First-principles data

SnBa₅S₆ (space group C2/m, no. 12) was studied in SCAN+rVV10 (remark: doubtful), where its hole conductivity effective mass (directional harmonic mean) equals 1.740 m_e. Al₂ZnSe₂S₂ (space group P4̄2m, no. 111) was studied in PBEsol, where its hole conductivity effective mass (directional harmonic mean) equals 0.749 m_e, its shear modulus (VRH average) equals 29.41 GPa, its VRH-averaged elastic modulus E equals 74.33 GPa, its elastic stiffness coefficient c11 equals 78.25 GPa, its elastic stiffness coefficient c12 equals 48.38 GPa and its elastic stiffness coefficient c13 equals 37.01 GPa. PbSr₄O₆ (space group R3̄c, no. 167) was studied in r2SCAN (remark: doubtful: two programs disagree under PBEsol), where its hole conductivity effective mass (directional harmonic mean) equals 2.374 m_e. Within r2SCAN, BiLaTe (space group Pnma, no. 62) is found to have a hole conductivity effective mass (directional harmonic mean) of 0.354 m_e.